DFT results

[PBEsol + Boltzmann transport with a constant mean free path] MgPt5As (space group P4/mmm), r2SCAN structure (remark: the same calculation in r2SCAN missed its lab check): single-band carrier concentration at 295 K from the absolute value of the mean RH = 1.38 ×10²² cm⁻³, Hall mobility at 295 K divided by the mean free path in nm = 2.83 cm²/Vs